## ordered In$_{0.5}$Ga$_{0.5}$S [P6$_{3}$mc, no. 186], isolated sheet, 1L
r²SCAN+D3(BJ) results
calculated minimum direct energy gap: 2.541 eV

## Cs$_{2}$PbBr$_{4}$(100) slab [C2/m, no. 12], 18.7 Å thick film
HSE results
calculated minimum direct energy gap: 3.887 eV

## AgBS$_{2}$, thin (001)-oriented layer, ca. 9 Å thick, in the ordered crystal's own setting
HSE12 results
calculated minimum direct energy gap: 3.137 eV

## Zn$_{4}$O$_{3}$S(100) slab [I$\bar{4}$2m, no. 121], 11.9 Å thick film
GGA-PBEsol results
calculated minimum direct energy gap: 0.294 eV

## Ga$_{2}$GeO$_{5}$(010) slab [Cmcm, no. 63], 9.8 Å thick film
HSE results
calculated minimum direct energy gap: 4.069 eV

## wurtzite aluminium phosphide(11$\bar{2}$0) slab [P6$_{3}$mc, no. 186], 15.4 Å thick film
r²SCAN results
calculated minimum direct energy gap: 2.245 eV
experiment: bulk AlP (F-43m): smallest direct gap 3.55 eV (300 K)

## ordered In$_{0.6}$Al$_{0.4}$Sb [Imm2, no. 44]
HSE results
calculated minimum direct energy gap: 1.008 eV

## ordered CdSn$_{0.5}$Ge$_{0.5}$As$_{2}$(100) slab [I$\bar{4}$2m, no. 121], 14.7 Å thick film
HISS results
calculated minimum direct energy gap: 0.557 eV

## ordered Mg$_{0.25}$Cd$_{0.75}$S$_{0.25}$Te$_{0.75}$(11$\bar{2}$0) slab [P3m1, no. 156], 4.5 Å thick film
N12-SX results
calculated minimum direct energy gap: 3.305 eV

## Mo$_{3}$S$_{2}$Se$_{3}$Te [Cm, no. 8], isolated sheet, 2 monolayers
r²SCAN+D3(BJ)-ATM+SOC results
calculated minimum direct energy gap: 0.705 eV

## Al5P2Sb3 [I-4m2], (100) surface, 8.3 Å film
HSE results
calculated minimum direct energy gap: 1.488 eV

## RbAgH$_{2}$Br$_{4}$(010) slab [I222, no. 23], 12.1 Å thick film
HLE16 results
calculated minimum direct energy gap: 5.016 eV

## calcium fluorotitanate (CaTiF$_{6}$), thin (001)-oriented layer, thickness: approx. 8 Å
DFT-LDA results
calculated minimum direct energy gap: 4.755 eV

## Ti2RhNiSb2 [R3m], (11-20) surface, 8.4 Å film
r²SCAN results
remark: doubtful: the gap is so narrow that the bands may be crossed or inverted
calculated minimum direct energy gap: 0.098 eV

## ordered Ga$_{0.5}$Al$_{0.5}$As$_{0.5}$Sb$_{0.5}$ [Pmc2$_{1}$, no. 26]
WC results
remark: doubtful: the gap is so narrow that the bands may be crossed or inverted
calculated minimum direct energy gap: 0.142 eV

## USb$_{2}$O$_{6}$ [C2/m, no. 12]
HSE06+D3(BJ) results
calculated minimum direct energy gap: 2.621 eV

## BeAs$_{2}$ [P2$_{1}$/c, no. 14]
GGA-PBEsol results
calculated minimum direct energy gap: 0.827 eV

## La$_{2}$AsBi(11$\bar{2}$0) slab [R$\bar{3}$m, no. 166], 8.9 Å thick film
HSE results
calculated minimum direct energy gap: 0.677 eV

## ditin trioxide (Sn$_{2}$O$_{3}$) [C2/m, no. 12], isolated sheet, 1L
HSE06+D3(BJ) results
calculated minimum direct energy gap: 2.859 eV
reciprocal of the direction-averaged inverse hole effective mass: 0.856 m0

## NaAgC$_{2}$(110) slab [P4/mmm, no. 123], 10.5 Å thick film
TASK results
calculated minimum direct energy gap: 3.120 eV

## ordered CdS$_{0.6}$Se$_{0.4}$(010) slab [Imm2, no. 44], 10.5 Å thick film
HISS results
calculated minimum direct energy gap: 2.688 eV

## Cu$_{2}$ZnSiS$_{3}$Se(010) slab [Cm, no. 8], 7.4 Å thick film
HSE results
calculated minimum direct energy gap: 2.849 eV

## CuBiS$_{2}$(100) slab [Fdd2, no. 43], 7.6 Å thick film
MS-PBEl results
calculated minimum direct energy gap: 1.193 eV
experiment: bulk CuBiS2 (Pnma): band gap 1.65 eV

## Li4SrAs2 [R-3m], (11-20) surface, 4.4 Å film
HSE results
calculated minimum direct energy gap: 1.202 eV

## Ga6PAs5 [C2]
MS0 results
calculated minimum direct energy gap: 1.000 eV

## NaYSSe [R3m], (11-20) surface, 4.0 Å film
HSE results
calculated minimum direct energy gap: 3.813 eV

## gallium(III) phosphide (GaP) [P4$_{2}$/mnm, no. 136], (100)-oriented surface, 13.3 Å thick film
HSE results
calculated minimum direct energy gap: 2.263 eV
experiment: bulk GaP (F-43m): smallest direct gap 2.88 eV

## Fr$_{2}$SnI$_{4}$(100) slab [I4/mmm, no. 139], 12.3 Å thick film
HSE results
calculated minimum direct energy gap: 1.832 eV

## YMoN3 [C2/c]
GGA-PBEsol results
calculated minimum direct energy gap: 2.226 eV

## ordered Rb$_{0.5}$K$_{0.5}$ZnP(11$\bar{2}$0) slab [P$\bar{3}$m1, no. 164], 4.0 Å thick film
HSE12 results
calculated minimum direct energy gap: 2.231 eV

## Sc$_{2}$S$_{2}$Te [Immm, no. 71]
HSE results
calculated minimum direct energy gap: 2.195 eV

## trichromium dicarbide (Cr$_{3}$C$_{2}$) [R$\bar{3}$c, no. 167], (0001)-oriented surface, 6.8 Å thick film
DFT-LDA results
remark: doubtful: the gap is so narrow that the bands may be crossed or inverted
calculated minimum direct energy gap: 0.208 eV